Calculated properties

Q: What does scalar-relativistic r²SCAN give for a single gas-phase pair of neutral Kr and I atoms (lowest-energy electronic state found)?
A: The highest occupied orbital energy (0.7 Å apart) is -3.67 eV, the highest occupied orbital energy (0.8 Å apart) is -2.97 eV, the highest occupied orbital energy (0.9 Å apart) is -2.61 eV, the highest occupied orbital energy (1 Å apart) is -2.27 eV, the highest occupied orbital energy (1.1 Å apart) is -1.91 eV and the highest occupied orbital energy (1.2 Å apart) is -1.55 eV.

Q: What does scalar-relativistic r²SCAN give for a single gas-phase pair of neutral Co and Pd atoms (lowest-energy electronic state found)?
A: The highest occupied orbital energy (0.3 Å apart) is -5.08 eV, the highest occupied orbital energy (0.35 Å apart) is -5.68 eV, the highest occupied orbital energy (0.4 Å apart) is -5.90 eV, the highest occupied orbital energy (0.45 Å apart) is -5.46 eV, the highest occupied orbital energy (0.5 Å apart) is -4.58 eV and the highest occupied orbital energy (0.6 Å apart) is -4.60 eV.

Task: estimate the scalar-relativistic r²SCAN result for a single gas-phase pair of neutral Zr and Ba atoms (lowest-energy electronic state found).
Answer: highest occupied orbital energy (1.4 Å apart) -3.82 eV, highest occupied orbital energy (1.5 Å apart) -3.76 eV, highest occupied orbital energy (1.6 Å apart) -3.29 eV, highest occupied orbital energy (1.8 Å apart) -2.68 eV, highest occupied orbital energy (2 Å apart) -2.45 eV and highest occupied orbital energy (2.2 Å apart) -2.66 eV

Q: What does scalar-relativistic r²SCAN give for a single gas-phase pair of neutral Xe and W atoms (lowest-energy electronic state found)?
A: The highest occupied orbital energy (1.5 Å apart) is -4.35 eV, the highest occupied orbital energy (1.6 Å apart) is -4.29 eV, the highest occupied orbital energy (1.8 Å apart) is -4.10 eV, the highest occupied orbital energy (2 Å apart) is -3.76 eV, the highest occupied orbital energy (2.2 Å apart) is -3.14 eV and the highest occupied orbital energy (2.4 Å apart) is -3.34 eV.

Q: What does scalar-relativistic r²SCAN give for a single gas-phase pair of neutral H and C atoms (lowest-energy electronic state found)?
A: The highest occupied orbital energy (0.05 Å apart) is -9.03 eV, the highest occupied orbital energy (0.07 Å apart) is -9.08 eV, the highest occupied orbital energy (0.1 Å apart) is -9.06 eV, the highest occupied orbital energy (0.125 Å apart) is -8.96 eV, the highest occupied orbital energy (0.15 Å apart) is -8.78 eV and the highest occupied orbital energy (0.2 Å apart) is -8.29 eV.

Q: What does scalar-relativistic r²SCAN give for a single gas-phase pair of neutral B and P atoms (lowest-energy electronic state found)?
A: The highest occupied orbital energy (0.3 Å apart) is -9.08 eV, the highest occupied orbital energy (0.35 Å apart) is -8.58 eV, the highest occupied orbital energy (0.4 Å apart) is -8.11 eV, the highest occupied orbital energy (0.45 Å apart) is -7.73 eV, the highest occupied orbital energy (0.5 Å apart) is -7.44 eV and the highest occupied orbital energy (0.6 Å apart) is -7.11 eV.

Q: What does scalar-relativistic r²SCAN give for a single gas-phase pair of neutral Sr and Nb atoms (lowest-energy electronic state found)?
A: The highest occupied orbital energy (0.7 Å apart) is -4.96 eV, the highest occupied orbital energy (0.8 Å apart) is -4.90 eV, the highest occupied orbital energy (0.9 Å apart) is -4.94 eV, the highest occupied orbital energy (1 Å apart) is -4.80 eV, the highest occupied orbital energy (1.1 Å apart) is -4.55 eV and the highest occupied orbital energy (1.2 Å apart) is -4.54 eV.

Task: estimate the scalar-relativistic r²SCAN result for an isolated pair of neutral Kr and Sn atoms (lowest electronic state found).
Answer: highest occupied orbital energy (2.2 Å apart) -3.82 eV, highest occupied orbital energy (2.4 Å apart) -3.92 eV, highest occupied orbital energy (2.6 Å apart) -4.01 eV, highest occupied orbital energy (2.8 Å apart) -4.10 eV, highest occupied orbital energy (3 Å apart) -4.18 eV and highest occupied orbital energy (3.25 Å apart) -4.25 eV

Task: estimate the scalar-relativistic r²SCAN result for an isolated pair of neutral Zn and Ge atoms (lowest electronic state found).
Answer: highest occupied orbital energy (1.2 Å apart) -5.67 eV, highest occupied orbital energy (1.3 Å apart) -5.81 eV, highest occupied orbital energy (1.4 Å apart) -5.93 eV, highest occupied orbital energy (1.5 Å apart) -5.73 eV, highest occupied orbital energy (1.6 Å apart) -5.55 eV and highest occupied orbital energy (1.8 Å apart) -5.25 eV

Task: estimate the scalar-relativistic r²SCAN result for an isolated pair of neutral Ne and Re atoms (lowest electronic state found).
Answer: highest occupied orbital energy (0.6 Å apart) -4.38 eV, highest occupied orbital energy (0.7 Å apart) -3.97 eV, highest occupied orbital energy (0.8 Å apart) -3.50 eV, highest occupied orbital energy (0.9 Å apart) -3.13 eV, highest occupied orbital energy (1 Å apart) -2.81 eV and highest occupied orbital energy (1.1 Å apart) -2.98 eV

Task: estimate the scalar-relativistic r²SCAN result for a single gas-phase pair of neutral Rb and I atoms (lowest-energy electronic state found).
Answer: highest occupied orbital energy (0.7 Å apart) -3.94 eV, highest occupied orbital energy (0.8 Å apart) -3.38 eV, highest occupied orbital energy (0.9 Å apart) -3.06 eV, highest occupied orbital energy (1 Å apart) -2.72 eV, highest occupied orbital energy (1.1 Å apart) -2.34 eV and highest occupied orbital energy (1.2 Å apart) -2.89 eV

Q: What does scalar-relativistic r²SCAN give for a single gas-phase pair of neutral C and Cs atoms (lowest-energy electronic state found)?
A: The highest occupied orbital energy (0.45 Å apart) is -2.74 eV, the highest occupied orbital energy (0.5 Å apart) is -2.83 eV, the highest occupied orbital energy (0.6 Å apart) is -2.43 eV, the highest occupied orbital energy (0.7 Å apart) is -2.65 eV, the highest occupied orbital energy (0.8 Å apart) is -3.97 eV and the highest occupied orbital energy (0.9 Å apart) is -4.38 eV.

Q: What does scalar-relativistic r²SCAN give for an isolated pair of neutral Rb and Mo atoms (lowest electronic state found)?
A: The highest occupied orbital energy (0.3 Å apart) is -4.47 eV, the highest occupied orbital energy (0.4 Å apart) is -2.44 eV, the highest occupied orbital energy (0.45 Å apart) is -5.12 eV, the highest occupied orbital energy (0.5 Å apart) is -5.46 eV, the highest occupied orbital energy (0.6 Å apart) is -4.86 eV and the highest occupied orbital energy (0.7 Å apart) is -4.94 eV.

Q: What does scalar-relativistic r²SCAN give for a single gas-phase pair of neutral Ar and Rb atoms (lowest-energy electronic state found)?
A: The highest occupied orbital energy (0.2 Å apart) is -3.00 eV, the highest occupied orbital energy (0.25 Å apart) is -3.07 eV, the highest occupied orbital energy (0.3 Å apart) is -2.87 eV, the highest occupied orbital energy (0.35 Å apart) is -2.70 eV, the highest occupied orbital energy (0.4 Å apart) is -2.66 eV and the highest occupied orbital energy (0.45 Å apart) is -5.10 eV.

Task: estimate the scalar-relativistic r²SCAN result for a single gas-phase pair of neutral O and V atoms (lowest-energy electronic state found).
Answer: highest occupied orbital energy (0.9 Å apart) -3.18 eV, highest occupied orbital energy (1 Å apart) -3.16 eV, highest occupied orbital energy (1.1 Å apart) -3.24 eV, highest occupied orbital energy (1.2 Å apart) -3.49 eV, highest occupied orbital energy (1.3 Å apart) -3.83 eV and highest occupied orbital energy (1.4 Å apart) -4.18 eV

Q: What does scalar-relativistic r²SCAN give for a single gas-phase pair of neutral Rh and Hg atoms (lowest-energy electronic state found)?
A: The highest occupied orbital energy (0.4 Å apart) is -4.23 eV, the highest occupied orbital energy (0.45 Å apart) is -4.80 eV, the highest occupied orbital energy (0.5 Å apart) is -4.95 eV, the highest occupied orbital energy (0.6 Å apart) is -5.72 eV, the highest occupied orbital energy (0.7 Å apart) is -5.77 eV and the highest occupied orbital energy (0.8 Å apart) is -5.92 eV.

Task: estimate the scalar-relativistic r²SCAN result for a single gas-phase pair of neutral P and Ar atoms (lowest-energy electronic state found).
Answer: highest occupied orbital energy (2.8 Å apart) -5.98 eV, highest occupied orbital energy (3 Å apart) -6.26 eV, highest occupied orbital energy (3.25 Å apart) -6.46 eV and highest occupied orbital energy (3.5 Å apart) -6.58 eV

Task: estimate the scalar-relativistic r²SCAN result for a single gas-phase pair of neutral Be and W atoms (lowest-energy electronic state found).
Answer: highest occupied orbital energy (1 Å apart) -3.95 eV, highest occupied orbital energy (1.1 Å apart) -4.08 eV, highest occupied orbital energy (1.2 Å apart) -4.22 eV, highest occupied orbital energy (1.3 Å apart) -4.92 eV, highest occupied orbital energy (1.4 Å apart) -5.18 eV and highest occupied orbital energy (1.5 Å apart) -5.04 eV

Q: What does scalar-relativistic r²SCAN give for an isolated pair of neutral Se and I atoms (lowest electronic state found)?
A: The highest occupied orbital energy (1.3 Å apart) is -3.60 eV, the highest occupied orbital energy (1.4 Å apart) is -3.75 eV, the highest occupied orbital energy (1.5 Å apart) is -3.91 eV, the highest occupied orbital energy (1.6 Å apart) is -4.09 eV, the highest occupied orbital energy (1.8 Å apart) is -4.47 eV and the highest occupied orbital energy (2 Å apart) is -4.87 eV.

Task: estimate the scalar-relativistic r²SCAN result for a single gas-phase pair of neutral Ge and Pd atoms (lowest-energy electronic state found).
Answer: highest occupied orbital energy (1.3 Å apart) -4.01 eV, highest occupied orbital energy (1.4 Å apart) -4.24 eV, highest occupied orbital energy (1.5 Å apart) -4.35 eV, highest occupied orbital energy (1.6 Å apart) -4.44 eV, highest occupied orbital energy (1.8 Å apart) -4.53 eV and highest occupied orbital energy (2 Å apart) -4.55 eV

Task: estimate the scalar-relativistic r²SCAN result for a single gas-phase pair of neutral Zn and Ta atoms (lowest-energy electronic state found).
Answer: highest occupied orbital energy (1.4 Å apart) -4.55 eV, highest occupied orbital energy (1.5 Å apart) -4.27 eV, highest occupied orbital energy (1.6 Å apart) -3.99 eV, highest occupied orbital energy (1.8 Å apart) -3.62 eV, highest occupied orbital energy (2 Å apart) -3.45 eV and highest occupied orbital energy (2.2 Å apart) -3.78 eV

Task: estimate the scalar-relativistic r²SCAN result for an isolated pair of neutral P and Ca atoms (lowest electronic state found).
Answer: highest occupied orbital energy (0.45 Å apart) -1.99 eV, highest occupied orbital energy (0.5 Å apart) -2.38 eV, highest occupied orbital energy (0.6 Å apart) -2.95 eV, highest occupied orbital energy (0.7 Å apart) -3.24 eV, highest occupied orbital energy (0.8 Å apart) -3.60 eV and highest occupied orbital energy (0.9 Å apart) -3.12 eV

Q: What does scalar-relativistic r²SCAN give for a single gas-phase pair of neutral K and Y atoms (lowest-energy electronic state found)?
A: The highest occupied orbital energy (0.6 Å apart) is -3.20 eV, the highest occupied orbital energy (0.7 Å apart) is -3.42 eV, the highest occupied orbital energy (0.8 Å apart) is -3.65 eV, the highest occupied orbital energy (0.9 Å apart) is -3.83 eV, the highest occupied orbital energy (1 Å apart) is -3.71 eV and the highest occupied orbital energy (1.1 Å apart) is -3.66 eV.

Task: estimate the scalar-relativistic r²SCAN result for a single gas-phase pair of neutral Cr and La atoms (lowest-energy electronic state found).
Answer: highest occupied orbital energy (1.3 Å apart) -3.16 eV, highest occupied orbital energy (1.4 Å apart) -2.61 eV, highest occupied orbital energy (1.5 Å apart) -2.26 eV, highest occupied orbital energy (1.6 Å apart) -2.03 eV, highest occupied orbital energy (1.8 Å apart) -3.04 eV and highest occupied orbital energy (2 Å apart) -3.42 eV